{"formula": "YCuSnSe3", "sg": "P21/m", "xc": "r²SCAN", "CBM effective mass [m0]": 0.58}
{"formula": "K5LiGe2O7", "sg": "P21/c", "xc": "r²SCAN", "CBM effective mass [m0]": 0.47}